[PBE+D3(BJ)] Cd2ZnS3(100) surface (#119), thickness t = 8.1 Å (remark: doubtful: it includes the strain energy of another functional's geometry): surface energy γ = 0.56 J/m²
[revPBE] Ni2Cu3(001) surface (#71), thickness t = 18.6 Å (remark: doubtful: it includes the strain energy of another functional's geometry): surface energy γ = 1.45 J/m²
[PBEsol] L10 PdPt (P4/mmm), (101) surface, 6.7 Å film: surface energy γ = 1.83 J/m²
[PBEsol] AgCuAl2(110) surface (#99), thickness t = 4.0 Å: surface energy γ = 1.22 J/m²